Relaxed structures from a DFT study of Ni on Ag's site at the 1/2⟨110⟩ edge dislocation in Ag (Fm-3m)

They can include metastable forms and reference structures, such as a clean host or a free molecule. Learned potentials proposed many of the starting structures, and made any amorphous part.

The defect in the dipole's cell (Ag743Ni), relaxed in PBEsol with the first 500 atoms held:
744
Lattice="44.7243 0 0 0.0742 28.0606 2.4825 0 0 9.93" pbc="T T T"
Ag 2.851 1.278 0.74
Ag 17.828 1.309 0.727
Ag 5.831 1.37 0.713
Ag 8.823 1.406 0.7
Ag 11.834 1.407 0.698
Ag 14.84 1.382 0.706
Ag 26.768 0.944 0.816
Ag 29.738 0.881 0.825
Ag 32.713 0.858 0.827
Ag 35.686 0.871 0.828
Ag 38.652 0.923 0.821
Ag 41.619 1.02 0.801
Ag 23.794 1.052 0.793
Ag 44.594 1.149 0.772
Ag 20.813 1.187 0.76
Ag 2.205 8.219 0.763
Ag 18.615 8.267 0.823
Ag 4.942 8.344 0.886
Ag 15.89 8.344 0.969
Ag 7.666 8.354 1.034
Ag 10.408 8.318 1.119
Ag 13.159 8.323 1.093
Ag 7.291 3.689 1.427
Ag 10.323 3.689 1.405
Ag 13.361 3.683 1.412
Ag 16.388 3.652 1.448
Ag 22.384 3.413 1.539
Ag 1.283 3.509 1.516
Ag 19.396 3.549 1.497
Ag 4.277 3.631 1.471
Ag 36.99 10.206 1.524
Ag 39.812 10.262 1.542
Ag 28.304 3.215 1.581
Ag 31.247 3.175 1.585
Ag 34.188 3.17 1.587
Ag 37.128 3.201 1.586
Ag 25.353 3.294 1.567
Ag 40.073 3.27 1.574
Ag 43.03 3.377 1.551
Ag 42.62 10.367 1.566
Ag 0.684 10.513 1.605
Ag 39.712 17.345 1.584
Ag 3.462 10.659 1.667
Ag 6.243 10.733 1.748
Ag 17.342 10.686 1.708
Ag 42.49 17.479 1.653
Ag 0.55 17.631 1.697
Ag 3.353 17.748 1.724
Ag 6.171 17.817 1.743
Ag 14.646 17.824 1.748
Ag 9.02 10.729 1.817
Ag 11.79 10.718 1.832
Ag 14.562 10.723 1.789
Ag 8.997 17.844 1.758
Ag 11.822 17.844 1.761
Ag 8.808 5.973 2.09
Ag 11.844 5.965 2.076
Ag 14.892 5.957 2.115
Ag 17.975 5.896 2.209
Ag 5.738 5.956 2.161
Ag 41.464 5.625 2.344
Ag 23.972 5.651 2.331
Ag 44.409 5.737 2.311
Ag 21.005 5.773 2.288
Ag 2.676 5.865 2.253
Ag 29.819 5.511 2.363
Ag 32.726 5.492 2.366
Ag 35.631 5.503 2.367
Ag 38.542 5.545 2.361
Ag 26.904 5.562 2.354
Ag 38.371 12.588 2.378
Ag 41.173 12.672 2.41
Ag 43.964 12.809 2.443
Ag 7.437 27.154 2.445
Ag 10.408 27.176 2.444
Ag 13.383 27.163 2.445
Ag 2.026 12.96 2.481
Ag 4.818 13.067 2.527
Ag 40.976 19.775 2.482
Ag 40.269 26.726 2.541
Ag 43.249 26.849 2.509
Ag 1.503 26.981 2.479
Ag 19.326 27.015 2.471
Ag 4.472 27.089 2.455
Ag 16.354 27.112 2.452
Ag 7.614 13.105 2.576
Ag 10.404 13.104 2.605
Ag 13.193 13.098 2.594
Ag 15.985 13.076 2.55
Ag 43.745 19.926 2.555
Ag 1.839 20.052 2.575
Ag 4.688 20.14 2.578
Ag 7.549 20.188 2.581
Ag 10.413 20.203 2.584
Ag 13.275 20.193 2.583
Ag 34.289 26.625 2.573
Ag 37.287 26.649 2.564
Ag 1.36 1.215 3.238
Ag 4.34 1.331 3.207
Ag 19.32 1.252 3.226
Ag 7.325 1.394 3.187
Ag 10.328 1.41 3.181
Ag 13.339 1.399 3.183
Ag 16.335 1.353 3.197
Ag 34.17 7.833 3.171
Ag 37.033 7.854 3.174
Ag 39.893 7.911 3.177
Ag 42.737 8.008 3.181
Ag 0.821 8.142 3.21
Ag 39.749 14.986 3.238
Ag 28.253 0.907 3.305
Ag 31.225 0.865 3.309
Ag 34.2 0.86 3.31
Ag 37.169 0.891 3.308
Ag 25.282 0.993 3.289
Ag 40.134 0.966 3.295
Ag 22.304 1.118 3.26
Ag 43.105 1.082 3.269
Ag 19.987 8.192 3.252
Ag 3.578 8.291 3.299
Ag 42.539 15.107 3.282
Ag 0.601 15.26 3.319
Ag 17.251 8.322 3.375
Ag 6.304 8.363 3.445
Ag 3.395 15.386 3.351
Ag 6.198 15.457 3.383
Ag 9.004 15.478 3.409
Ag 11.808 15.476 3.415
Ag 14.612 15.46 3.395
Ag 0.195 22.325 3.434
Ag 3.134 22.431 3.405
Ag 6.052 22.502 3.391
Ag 8.961 22.537 3.387
Ag 11.866 22.54 3.388
Ag 14.774 22.515 3.392
Ag 14.527 8.338 3.522
Ag 41.941 22.197 3.485
Ag 9.034 8.334 3.572
Ag 11.785 8.315 3.603
Ag 38.895 22.092 3.571
Ag 5.781 3.67 3.93
Ag 8.806 3.692 3.894
Ag 11.843 3.686 3.887
Ag 14.876 3.675 3.91
Ag 23.871 3.349 4.037
Ag 41.549 3.32 4.047
Ag 44.516 3.442 4.017
Ag 20.892 3.481 4.002
Ag 2.778 3.575 3.977
Ag 17.894 3.609 3.955
Ag 38.402 10.228 4.015
Ag 41.218 10.309 4.035
Ag 26.83 3.249 4.058
Ag 29.776 3.19 4.066
Ag 32.718 3.168 4.068
Ag 35.658 3.181 4.069
Ag 38.599 3.23 4.064
Ag 44.016 10.436 4.065
Ag 2.073 10.59 4.115
Ag 41.101 17.405 4.104
Ag 4.852 10.708 4.189
Ag 15.952 10.715 4.233
Ag 43.88 17.557 4.16
Ag 1.949 17.695 4.195
Ag 4.76 17.789 4.216
Ag 7.584 17.835 4.234
Ag 10.41 17.846 4.244
Ag 13.234 17.837 4.239
Ag 43.327 24.556 4.23
Ag 1.575 24.684 4.197
Ag 4.529 24.784 4.176
Ag 7.472 24.844 4.168
Ag 16.298 24.805 4.175
Ag 10.412 24.866 4.168
Ag 13.353 24.854 4.169
Ag 7.633 10.738 4.27
Ag 10.406 10.721 4.314
Ag 13.175 10.72 4.3
Ag 37.328 24.352 4.319
Ag 40.337 24.427 4.273
Ag 16.433 5.937 4.64
Ag 7.278 5.972 4.6
Ag 10.327 5.968 4.559
Ag 13.363 5.963 4.571
Ag 19.499 5.839 4.736
Ag 4.199 5.92 4.693
Ag 28.363 5.532 4.842
Ag 31.273 5.498 4.847
Ag 34.178 5.494 4.849
Ag 37.086 5.52 4.848
Ag 25.441 5.602 4.827
Ag 40.001 5.581 4.837
Ag 22.495 5.708 4.795
Ag 42.932 5.678 4.812
Ag 1.173 5.801 4.769
Ag 39.773 12.623 4.877
Ag 42.57 12.736 4.909
Ag 0.633 12.886 4.944
Ag 39.609 19.711 4.902
Ag 2.988 27.04 4.948
Ag 5.954 27.127 4.931
Ag 14.869 27.143 4.93
Ag 17.839 27.069 4.942
Ag 8.922 27.17 4.926
Ag 11.896 27.174 4.927
Ag 3.421 13.022 4.986
Ag 6.216 13.094 5.035
Ag 42.354 19.851 5.01
Ag 38.779 26.68 5.037
Ag 41.759 26.784 5.008
Ag 44.739 26.916 4.976
Ag 20.815 26.952 4.968
Ag 9.01 13.107 5.078
Ag 11.798 13.101 5.087
Ag 14.588 13.092 5.058
Ag 0.425 19.994 5.052
Ag 3.261 20.101 5.06
Ag 6.118 20.168 5.062
Ag 8.981 20.199 5.065
Ag 11.844 20.201 5.067
Ag 14.705 20.178 5.064
Ag 35.791 26.632 5.053
Ag 44.594 1.149 5.736
Ag 20.813 1.187 5.725
Ag 2.851 1.278 5.705
Ag 17.828 1.309 5.692
Ag 5.831 1.37 5.678
Ag 8.823 1.406 5.665
Ag 11.834 1.407 5.663
Ag 14.84 1.382 5.671
Ag 35.602 7.84 5.655
Ag 38.464 7.878 5.658
Ag 41.318 7.954 5.66
Ag 44.147 8.07 5.673
Ag 2.206 8.219 5.728
Ag 41.145 15.039 5.744
Ag 26.768 0.944 5.781
Ag 29.738 0.881 5.79
Ag 32.713 0.858 5.792
Ag 35.686 0.87 5.793
Ag 38.651 0.923 5.786
Ag 41.619 1.02 5.766
Ag 23.794 1.052 5.758
Ag 18.615 8.267 5.788
Ag 43.932 15.184 5.784
Ag 1.997 15.329 5.818
Ag 4.796 15.429 5.849
Ag 4.942 8.344 5.851
Ag 15.89 8.344 5.934
Ag 7.601 15.472 5.88
Ag 10.407 15.479 5.898
Ag 13.21 15.471 5.89
Ag 43.437 22.262 5.939
Ag 1.668 22.382 5.9
Ag 4.594 22.471 5.879
Ag 7.507 22.523 5.871
Ag 10.414 22.542 5.87
Ag 13.32 22.531 5.872
Ag 16.231 22.489 5.879
Ag 7.666 8.354 5.999
Ag 40.428 22.137 6.005
Ag 10.408 8.318 6.084
Ag 13.159 8.323 6.058
Ag 4.277 3.631 6.436
Ag 7.291 3.689 6.392
Ag 10.324 3.689 6.37
Ag 13.361 3.683 6.378
Ag 16.388 3.652 6.413
Ag 28.304 3.215 6.546
Ag 25.353 3.294 6.532
Ag 40.073 3.27 6.54
Ag 22.384 3.413 6.504
Ag 43.03 3.377 6.516
Ag 1.283 3.509 6.481
Ag 19.396 3.549 6.462
Ag 36.99 10.206 6.489
Ag 39.812 10.262 6.507
Ag 42.62 10.367 6.531
Ag 39.712 17.345 6.549
Ag 31.247 3.175 6.55
Ag 34.188 3.17 6.552
Ag 37.128 3.201 6.55
Ag 0.684 10.512 6.57
Ag 3.462 10.659 6.632
Ag 42.49 17.479 6.618
Ag 8.942 24.859 6.65
Ag 6.243 10.733 6.713
Ag 17.343 10.687 6.673
Ag 0.55 17.631 6.662
Ag 3.353 17.748 6.689
Ag 6.171 17.817 6.708
Ag 8.997 17.844 6.723
Ag 11.822 17.844 6.725
Ag 14.646 17.824 6.713
Ag 41.834 24.489 6.733
Ag 0.092 24.622 6.695
Ag 3.054 24.738 6.667
Ag 6.001 24.819 6.653
Ag 14.825 24.834 6.654
Ag 17.773 24.765 6.664
Ag 11.883 24.864 6.651
Ag 9.02 10.73 6.781
Ag 11.79 10.718 6.797
Ag 14.563 10.723 6.754
Ag 38.835 24.379 6.779
Ag 11.843 5.965 7.041
Ag 5.738 5.956 7.126
Ag 8.807 5.973 7.055
Ag 14.893 5.957 7.08
Ag 2.676 5.865 7.218
Ag 17.974 5.896 7.174
Ag 29.819 5.511 7.328
Ag 32.726 5.492 7.331
Ag 35.631 5.503 7.332
Ag 38.542 5.546 7.326
Ag 26.904 5.562 7.319
Ag 41.464 5.625 7.309
Ag 23.972 5.651 7.296
Ag 44.409 5.737 7.276
Ag 21.005 5.773 7.252
Ag 38.371 12.589 7.343
Ag 41.173 12.673 7.375
Ag 43.964 12.809 7.408
Ag 2.026 12.96 7.446
Ag 40.976 19.775 7.447
Ag 1.503 26.981 7.444
Ag 19.326 27.015 7.436
Ag 4.472 27.089 7.42
Ag 16.354 27.112 7.416
Ag 7.437 27.154 7.41
Ag 10.408 27.176 7.409
Ag 13.383 27.163 7.411
Ag 4.818 13.067 7.492
Ag 7.614 13.105 7.541
Ag 15.985 13.076 7.515
Ag 43.745 19.926 7.52
Ag 1.839 20.052 7.54
Ag 4.688 20.14 7.543
Ag 7.549 20.188 7.546
Ag 10.413 20.203 7.549
Ag 13.275 20.193 7.548
Ag 34.289 26.625 7.538
Ag 37.287 26.649 7.529
Ag 40.269 26.726 7.506
Ag 43.249 26.849 7.474
Ag 10.404 13.104 7.57
Ag 13.192 13.098 7.559
Ag 10.327 1.41 8.146
Ag 13.339 1.398 8.148
Ag 34.17 7.833 8.136
Ag 37.033 7.854 8.139
Ag 39.893 7.911 8.141
Ag 42.737 8.008 8.146
Ag 22.304 1.118 8.225
Ag 43.105 1.082 8.234
Ag 1.36 1.215 8.203
Ag 4.34 1.331 8.172
Ag 19.32 1.252 8.191
Ag 7.325 1.394 8.152
Ag 16.335 1.353 8.162
Ag 0.821 8.142 8.175
Ag 19.987 8.192 8.217
Ag 39.749 14.986 8.203
Ag 42.539 15.107 8.247
Ag 28.253 0.907 8.27
Ag 31.225 0.865 8.274
Ag 34.2 0.86 8.275
Ag 37.169 0.891 8.273
Ag 25.282 0.993 8.254
Ag 40.134 0.966 8.26
Ag 3.578 8.291 8.264
Ag 17.251 8.322 8.34
Ag 0.601 15.26 8.284
Ag 3.395 15.386 8.316
Ag 6.198 15.457 8.348
Ag 6.304 8.363 8.41
Ag 9.004 15.478 8.374
Ag 11.808 15.476 8.38
Ag 14.612 15.46 8.36
Ag 41.941 22.198 8.45
Ag 0.196 22.325 8.399
Ag 3.134 22.43 8.37
Ag 6.052 22.502 8.356
Ag 8.961 22.537 8.352
Ag 11.866 22.54 8.353
Ag 14.774 22.515 8.357
Ag 9.034 8.333 8.537
Ag 14.527 8.338 8.487
Ag 38.895 22.092 8.536
Ag 11.785 8.315 8.568
Ag 2.778 3.575 8.942
Ag 17.894 3.609 8.92
Ag 5.782 3.67 8.895
Ag 8.805 3.692 8.86
Ag 11.843 3.686 8.852
Ag 14.877 3.675 8.874
Ag 26.83 3.249 9.023
Ag 29.776 3.19 9.031
Ag 32.718 3.168 9.033
Ag 35.658 3.181 9.034
Ag 38.599 3.23 9.029
Ag 23.871 3.349 9.002
Ag 41.55 3.319 9.012
Ag 44.516 3.442 8.982
Ag 20.893 3.481 8.967
Ag 38.402 10.228 8.98
Ag 41.218 10.309 9
Ag 44.016 10.436 9.03
Ag 2.073 10.59 9.08
Ag 41.101 17.405 9.068
Ag 43.88 17.557 9.124
Ag 4.529 24.783 9.141
Ag 7.472 24.844 9.133
Ag 16.298 24.805 9.14
Ag 10.413 24.866 9.133
Ag 13.353 24.854 9.134
Ag 4.852 10.708 9.154
Ag 7.633 10.737 9.235
Ag 15.952 10.715 9.198
Ag 1.949 17.695 9.159
Ag 4.761 17.789 9.18
Ag 7.584 17.835 9.198
Ag 10.41 17.847 9.208
Ag 13.234 17.837 9.203
Ag 40.337 24.427 9.238
Ag 43.327 24.556 9.195
Ag 1.575 24.684 9.162
Ag 10.405 10.721 9.279
Ag 13.175 10.721 9.265
Ag 37.328 24.352 9.284
Ag 10.328 5.968 9.524
Ag 13.363 5.963 9.535
Ag 16.434 5.937 9.606
Ag 7.278 5.973 9.566
Ag 1.173 5.801 9.734
Ag 19.5 5.839 9.701
Ag 4.199 5.92 9.658
Ag 28.363 5.532 9.807
Ag 31.273 5.498 9.812
Ag 34.178 5.494 9.814
Ag 37.086 5.52 9.813
Ag 25.441 5.602 9.792
Ag 40.001 5.581 9.802
Ag 22.495 5.708 9.76
Ag 42.932 5.678 9.777
Ag 39.773 12.623 9.842
Ag 42.57 12.736 9.874
Ag 0.633 12.886 9.909
Ag 39.609 19.711 9.866
Ag 44.739 26.916 9.94
Ag 2.988 27.04 9.912
Ag 20.815 26.952 9.932
Ag 5.954 27.127 9.895
Ag 14.869 27.143 9.894
Ag 17.839 27.069 9.906
Ag 8.921 27.17 9.89
Ag 11.896 27.174 9.892
Ag 3.421 13.022 9.951
Ag 6.216 13.094 10
Ag 9.01 13.106 10.043
Ag 14.588 13.092 10.023
Ag 42.354 19.851 9.974
Ag 0.425 19.994 10.016
Ag 3.261 20.101 10.024
Ag 6.118 20.168 10.026
Ag 8.981 20.199 10.029
Ag 11.844 20.201 10.031
Ag 14.705 20.178 10.028
Ag 35.791 26.632 10.017
Ag 38.779 26.68 10.001
Ag 41.759 26.784 9.972
Ag 11.798 13.101 10.052
Ag 35.602 7.84 10.62
Ag 38.464 7.878 10.623
Ag 41.318 7.954 10.625
Ag 44.147 8.07 10.638
Ag 41.145 15.039 10.708
Ag 43.932 15.184 10.748
Ag 1.997 15.329 10.782
Ag 4.796 15.429 10.813
Ag 7.601 15.472 10.844
Ag 4.595 22.471 10.843
Ag 7.507 22.523 10.835
Ag 10.414 22.542 10.834
Ag 13.32 22.531 10.836
Ag 16.231 22.489 10.843
Ag 10.406 15.479 10.862
Ag 13.21 15.471 10.854
Ag 43.437 22.262 10.903
Ag 1.668 22.382 10.864
Ag 40.428 22.137 10.969
Ag 3.054 24.739 11.631
Ag 6.002 24.819 11.617
Ag 14.825 24.834 11.618
Ag 17.773 24.765 11.628
Ag 8.943 24.859 11.614
Ag 11.883 24.864 11.615
Ag 38.835 24.379 11.743
Ag 41.834 24.489 11.697
Ag 0.092 24.622 11.659
Ag 21.371 8.113 0.733
Ag 28.516 10.229 1.524
Ag 31.339 10.194 1.511
Ag 34.164 10.188 1.511
Ag 25.703 10.296 1.549
Ag 22.903 10.407 1.585
Ag 20.121 10.563 1.636
Ag 25.856 17.368 1.555
Ag 23.076 17.511 1.652
Ag 20.282 17.663 1.697
Ag 17.471 17.768 1.726
Ag 32.769 19.717 2.148
Ag 30.022 19.699 2.207
Ag 35.517 19.69 2.203
Ag 29.957 12.571 2.349
Ag 32.76 12.557 2.337
Ag 35.565 12.559 2.349
Ag 38.245 19.674 2.344
Ag 27.155 12.627 2.372
Ag 24.356 12.708 2.42
Ag 27.303 19.694 2.362
Ag 21.569 12.855 2.46
Ag 18.78 12.997 2.502
Ag 24.583 19.796 2.492
Ag 25.292 26.75 2.535
Ag 22.308 26.881 2.5
Ag 21.812 19.957 2.551
Ag 18.989 20.077 2.571
Ag 16.137 20.154 2.578
Ag 31.274 26.628 2.572
Ag 28.273 26.661 2.563
Ag 31.307 7.838 3.17
Ag 25.596 7.936 3.177
Ag 28.447 7.87 3.172
Ag 22.769 8.043 3.196
Ag 31.371 14.935 3.152
Ag 34.159 14.929 3.152
Ag 36.952 14.933 3.188
Ag 25.79 15.018 3.231
Ag 28.579 14.958 3.173
Ag 23.003 15.148 3.291
Ag 20.215 15.299 3.328
Ag 17.417 15.407 3.362
Ag 20.632 22.355 3.427
Ag 17.693 22.453 3.402
Ag 23.61 22.227 3.473
Ag 26.651 22.11 3.569
Ag 29.727 22.065 3.659
Ag 32.776 22.067 3.68
Ag 35.818 22.06 3.653
Ag 29.988 17.311 3.938
Ag 32.762 17.316 3.916
Ag 35.537 17.3 3.948
Ag 29.927 10.206 3.999
Ag 32.751 10.19 3.993
Ag 35.577 10.194 3.999
Ag 24.301 10.344 4.049
Ag 27.108 10.255 4.017
Ag 27.224 17.331 4.027
Ag 38.319 17.309 4.024
Ag 21.512 10.485 4.091
Ag 24.461 17.436 4.115
Ag 18.733 10.635 4.152
Ag 21.677 17.594 4.163
Ag 18.877 17.723 4.196
Ag 16.06 17.801 4.221
Ag 22.227 24.588 4.22
Ag 19.253 24.714 4.191
Ag 31.256 24.345 4.347
Ag 34.298 24.343 4.347
Ag 28.226 24.362 4.321
Ag 25.218 24.455 4.268
Ag 31.396 19.714 4.645
Ag 34.148 19.71 4.644
Ag 28.555 12.589 4.842
Ag 31.357 12.563 4.824
Ag 34.161 12.557 4.823
Ag 36.967 12.569 4.846
Ag 28.664 19.677 4.766
Ag 36.884 19.672 4.751
Ag 25.755 12.655 4.881
Ag 22.964 12.78 4.925
Ag 25.948 19.734 4.927
Ag 20.177 12.932 4.963
Ag 17.384 13.047 5.008
Ag 23.201 19.887 5.011
Ag 20.403 20.024 5.048
Ag 26.782 26.7 5.035
Ag 23.798 26.816 5.001
Ag 17.564 20.122 5.058
Ag 29.772 26.64 5.052
Ag 32.781 26.623 5.056
Ag 29.97 14.944 5.646
Ag 32.761 14.935 5.63
Ag 35.553 14.929 5.649
Ag 32.738 7.834 5.653
Ag 27.019 7.9 5.657
Ag 29.876 7.852 5.653
Ag 24.178 7.986 5.667
Ag 21.372 8.116 5.699
Ag 27.185 14.973 5.687
Ag 38.35 14.951 5.695
Ag 24.402 15.08 5.752
Ag 21.614 15.228 5.793
Ag 18.819 15.361 5.828
Ag 16.016 15.44 5.862
Ag 22.111 22.297 5.93
Ag 19.158 22.41 5.895
Ag 25.114 22.169 5.998
Ag 28.183 22.062 6.111
Ag 37.353 22.066 6.101
Ag 31.255 22.067 6.158
Ag 34.293 22.063 6.156
Ag 31.37 17.317 6.408
Ag 34.146 17.31 6.409
Ag 28.516 10.231 6.491
Ag 31.337 10.199 6.478
Ag 34.163 10.19 6.477
Ag 25.704 10.298 6.517
Ag 28.594 17.306 6.498
Ag 36.926 17.297 6.465
Ag 22.906 10.414 6.552
Ag 20.123 10.565 6.601
Ag 25.86 17.368 6.6
Ag 23.075 17.519 6.625
Ag 20.282 17.665 6.665
Ag 17.471 17.769 6.692
Ag 23.717 24.523 6.727
Ag 20.736 24.656 6.687
Ag 29.736 24.343 6.819
Ag 32.777 24.344 6.833
Ag 35.815 24.342 6.819
Ag 26.72 24.393 6.778
Ag 32.771 19.718 7.113
Ag 30.027 19.702 7.172
Ag 35.518 19.69 7.17
Ag 27.155 12.631 7.348
Ag 29.95 12.586 7.317
Ag 32.756 12.561 7.303
Ag 35.563 12.56 7.314
Ag 38.246 19.675 7.31
Ag 24.365 12.727 7.389
Ag 21.572 12.858 7.425
Ag 27.305 19.64 7.351
Ag 18.782 12.998 7.467
Ag 24.578 19.815 7.453
Ag 21.809 19.962 7.52
Ag 18.988 20.079 7.538
Ag 16.136 20.154 7.544
Ag 31.273 26.627 7.537
Ag 28.275 26.661 7.528
Ag 25.292 26.751 7.502
Ag 22.306 26.885 7.467
Ag 31.307 7.839 8.135
Ag 25.596 7.938 8.143
Ag 28.446 7.872 8.137
Ag 31.358 14.943 8.117
Ag 34.153 14.931 8.117
Ag 22.769 8.045 8.16
Ag 36.95 14.933 8.153
Ag 28.559 14.998 8.163
Ag 25.812 15.064 8.217
Ag 23.013 15.153 8.256
Ag 20.22 15.3 8.292
Ag 17.419 15.408 8.327
Ag 23.602 22.232 8.443
Ag 20.628 22.358 8.393
Ag 17.692 22.454 8.368
Ag 26.648 22.088 8.531
Ag 29.728 22.058 8.627
Ag 32.773 22.066 8.645
Ag 35.817 22.059 8.619
Ag 29.94 17.311 8.914
Ag 32.745 17.316 8.882
Ag 35.531 17.3 8.912
Ag 29.926 10.211 8.964
Ag 32.751 10.19 8.957
Ag 35.578 10.194 8.964
Ag 27.108 10.261 8.984
Ag 24.302 10.351 9.014
Ni 27.227 17.332 8.99
Ag 38.317 17.309 8.989
Ag 21.511 10.484 9.055
Ag 18.733 10.635 9.116
Ag 24.512 17.43 9.066
Ag 21.695 17.593 9.126
Ag 18.883 17.723 9.161
Ag 16.061 17.801 9.185
Ag 25.222 24.444 9.233
Ag 22.224 24.59 9.189
Ag 19.252 24.715 9.157
Ag 31.255 24.344 9.311
Ag 34.297 24.342 9.312
Ag 28.223 24.356 9.281
Ag 31.387 19.712 9.611
Ag 34.142 19.707 9.609
Ag 28.65 19.642 9.721
Ag 36.882 19.671 9.715
Ag 28.554 12.602 9.809
Ag 31.359 12.562 9.787
Ag 34.162 12.555 9.788
Ag 36.968 12.568 9.81
Ag 25.757 12.671 9.846
Ag 22.961 12.777 9.887
Ag 20.175 12.931 9.927
Ag 25.965 19.678 9.864
Ag 17.383 13.046 9.972
Ag 23.216 19.881 9.975
Ag 20.41 20.023 10.013
Ag 17.567 20.121 10.023
Ag 29.77 26.638 10.016
Ag 32.781 26.623 10.02
Ag 26.783 26.698 9.999
Ag 23.801 26.813 9.965
Ag 32.739 7.832 10.617
Ag 27.02 7.9 10.621
Ag 29.876 7.851 10.617
Ag 24.178 7.985 10.631
Ag 29.98 14.937 10.614
Ag 32.765 14.932 10.593
Ag 35.554 14.928 10.613
Ag 27.186 15.021 10.63
Ag 38.35 14.95 10.66
Ag 24.391 15.07 10.716
Ag 21.609 15.225 10.757
Ag 16.015 15.44 10.826
Ag 18.818 15.36 10.791
Ag 22.114 22.292 10.895
Ag 19.159 22.408 10.86
Ag 25.129 22.138 10.956
Ag 28.201 22.066 11.061
Ag 31.257 22.066 11.124
Ag 34.292 22.062 11.12
Ag 37.353 22.066 11.065
Ag 28.589 17.321 11.378
Ag 31.371 17.315 11.367
Ag 34.146 17.309 11.371
Ag 36.926 17.296 11.43
Ag 26.72 24.389 11.739
Ag 23.725 24.512 11.687
Ag 20.737 24.654 11.652
Ag 29.737 24.348 11.784
Ag 32.777 24.345 11.797
Ag 35.815 24.341 11.783
